Calculations on a 2D slab of ruthenium(IV) oxide with r2SCAN meta-GGA yield a workfunction of 6.5 eV. Calculations on a 2D slab of rhenium ditelluride with DFT (PBE) yield a workfunction of 3.9 eV.